DFT results

wurtzite aluminum nitride (space group No. 186), Al-site Hf (HfAl), charge -1, spin 1, about Cs symmetry, nucleus: Al with 4 N at 1.87 to 1.91 Å, 5.35 Å from the atom with the most spin, mean of 2 alike; r2SCAN on HSE06 geometries (remark: the ground state is unsure; the isotropic part lacks core polarization); isotropic ²⁷Al hyperfine coupling a 12.4 MHz; axial ²⁷Al hyperfine coupling b (A∥ = a + 2b) 0.59 MHz
α-Al2O3 (space group R-3c), Ga on Al's site next to Zr on Al's site, charge 0, spin 1/2, about C1 symmetry, nucleus: Al with 6 O at 1.82 to 1.98 Å, 3.64 Å from the atom with the most spin; PBEsol on HSE06 geometries (remark: this charge is never the stable one; the isotropic part lacks core polarization); isotropic ²⁷Al hyperfine coupling a 23.5 MHz; axial ²⁷Al hyperfine coupling b (A∥ = a + 2b) 0.96 MHz